First-principles data

Compound	Symmetry	System	Method	Remark	Result	measured
PbSiGe₂	R3m	-	GGA-PBEsol	-	electronic DOS in a window of about ±0.2 eV centered on the Fermi energy 0.147 states/eV per atom; Fermi velocity averaged over the Fermi surface 5.882 10⁵ m/s	-
LiMg	R-3m	-	vdW-DF-cx	-	electronic DOS in a window of about ±0.2 eV centered on the Fermi energy 0.407 states/eV per atom; Fermi velocity averaged over the Fermi surface 9.043 10⁵ m/s	-
BaSrHfNbO₆	Pmmm	-	GGA-PBE	-	electronic DOS in a window of about ±0.2 eV centered on the Fermi energy 0.277 states/eV per atom	-
PdIn2Zn	Pmm2	-	GGA-PBE	-	electronic DOS in a window of about ±0.2 eV centered on the Fermi energy 0.303 states/eV per atom; Fermi velocity averaged over the Fermi surface 8.734 10⁵ m/s	-
NbNF	Cmmm	-	GGA-PBE	-	electronic DOS in a window of about ±0.2 eV centered on the Fermi energy 0.512 states/eV per atom	-
rock-salt InP	Fm-3m	-	r2SCAN meta-GGA	-	electronic DOS in a window of about ±0.2 eV centered on the Fermi energy 0.493 states/eV per atom; Fermi velocity averaged over the Fermi surface 7.116 10⁵ m/s	-
L12 MnNi₃	Pm-3m	-	LDA (VWN)	-	electronic DOS in a window of about ±0.2 eV centered on the Fermi energy 1.263 states/eV per atom; spin polarisation in the vicinity of the Fermi level 11.62 %; highest spin moment of any atom 3.007 μ_B	ordered moment = 3.2 μB (for Mn, ordered alloy)
FeCo₉	P-6m2	at p = 1.5 GPa	GGA-PBE	-	electronic DOS in a window of about ±0.2 eV centered on the Fermi energy 0.946 states/eV per atom; spin polarisation in the vicinity of the Fermi level -61.95 %; highest spin moment of any atom 2.370 μ_B	-
YRuBi	F-43m	-	GGA-PBE	-	electronic DOS in a window of about ±0.2 eV centered on the Fermi energy 1.314 states/eV per atom; Fermi velocity averaged over the Fermi surface 3.190 10⁵ m/s; Hill shear modulus 33.67 GPa; Hill Young's modulus EH 89.79 GPa; second-order elastic constant C11 149.0 GPa; second-order elastic constant C12 60.33 GPa	-
Mo₂Co₂NiSi₄	P3m1	+3% (0001) biaxial strain	LAK	doubtful: the k-mesh, or the interpolation on it, may be too coarse	electronic DOS in a window of about ±0.2 eV centered on the Fermi energy 0.576 states/eV per atom	-
HfZrSn₂Se₈	-	two-dimensional crystal, under an in-plane biaxial strain of +3%	GGA-PBEsol	doubtful	electronic DOS in a window of about ±0.2 eV centered on the Fermi energy 0.197 states/eV per atom	-
AgGaOS	P3m1	at p = 2.5 GPa	GGA-PBE	-	electronic DOS in a window of about ±0.2 eV centered on the Fermi energy 0.362 states/eV per atom	-